Sr6MnIn(BO3)6 (P-1) was studied in r²SCAN+U, where its saturation magnetisation μ_0M_s equals 0.12 T.